First-principles data

crystal & space group & case & functional & remark & result \\
\hline
Mg$_{3}$MnN$_{3}$ & P$\bar{3}$ & H$_\text{i}$[0], 42 atoms/cell & r²SCAN & - & net spin moment of the cell 1 μB; largest spin moment on one atom 2.334 μB \\
CsLiMgS2 & C2/m & neutral Cs vacancy, 30-atom cell & LDA & doubtful: the moment doesn't fit the electron count, so bands are partly filled on this k-mesh & net spin moment of the cell 0.633 μB; largest spin moment on one atom 0.051 μB \\
tristrontium silicate & P4/ncc & Sb$_\text{Si}$, substituted fraction x = 1/4 & r²SCAN+rVV10 & - & net spin moment of the cell 1 μB; largest spin moment on one atom 0.245 μB \\
Rb$_{2}$KVOF$_{5}$ & I4mm & Na$_\text{Rb}$, substituted fraction x = 1/6 & vdW-DF2 & - & net spin moment of the cell 3.002 μB; largest spin moment on one atom 0.982 μB \\
LiNbO3-type magnesium titanate & R3c & Au$_\text{Ti}$, substituted fraction x = 1/8 & r²SCAN & - & net spin moment of the cell 1 μB; largest spin moment on one atom 0.404 μB \\
Na$_{2}$YTlBr$_{6}$ & R3 & Co$_\text{Tl}$, substituted fraction x = 1/4 & PBEsol+SOC & - & net spin moment of the cell 2.002 μB; largest spin moment on one atom 1.897 μB; largest orbital moment on one atom, in size 0.174 μB \\
beta-cristobalite SiO2 & I-42d & Be substituting for Si, 1 in 16 & PBEsol & - & net spin moment of the cell 2 μB; largest spin moment on one atom 0.347 μB \\
Sr$_{2}$H$_{3}$B$_{5}$O$_{11}$ & C2 & N$_\text{O}$ (site 6 of 6), substituted fraction x = 1/22 & LDA & - & net spin moment of the cell 1 μB; largest spin moment on one atom 0.631 μB \\
strontium stannate & Imma & Ir$_\text{Sn}$, substituted fraction x = 1/6 & PBE0 & - & net spin moment of the cell 1 μB; largest spin moment on one atom 0.590 μB \\
LiRuF$_{6}$ & P312 & H$_\text{i}$[0], 24 atoms/cell & LDA & - & net spin moment of the cell 8 μB; largest spin moment on one atom 1.865 μB \\
Sn2HfSiO6 & R3 & neutral Hf vacancy, 40-atom cell & LDA & doubtful: the moment doesn't fit the electron count, so bands are partly filled on this k-mesh & net spin moment of the cell 1.388 μB; largest spin moment on one atom 0.107 μB \\
m-lanthanum niobate & - & In$_\text{Nb}$, substituted fraction x = 1/4 & r²SCAN & - & net spin moment of the cell 2 μB; largest spin moment on one atom 0.734 μB \\
CrHfCN & Cm & V substituting for Cr, 1 in 8 & r²SCAN+rVV10 & doubtful: the moment doesn't fit the electron count, so bands are partly filled on this k-mesh & net spin moment of the cell 1.188 μB; largest spin moment on one atom 2.387 μB \\
Lu$_{2}$GeSiO$_{7}$ & Cm & Cu$_\text{i}$[0], 33 atoms/cell & BEEF-vdW & - & net spin moment of the cell 0.999 μB; largest spin moment on one atom 0.225 μB \\
H5 K3 Mn1 & I4/mcm, No. 140 & neutral K vacancy defect (Vac_K) (10-fold site), cell size N_atoms = 36 & LDA & not the ground state & net spin moment of the cell 19 μB; largest spin moment on one atom 4.611 μB \\
InGaAl₂N₄ & No. 6 & neutral V_Al center (site 3 of 4), cell size N_atoms = 32 & r²SCAN & doubtful: the cell, or its vacuum, may be too small for this result & net spin moment of the cell 1 μB; largest spin moment on one atom 0.581 μB \\